fcc Ir (Fm-3m) by vdW-DF-cx => elastic constant C44 275.7 GPa [experiment: C44 268.82 GPa (single crystal, 298 K)]
CaMg14Ta (P-6m2) by PET-OMAD-S (machine-learned potential) => elastic constant C44 19.27 GPa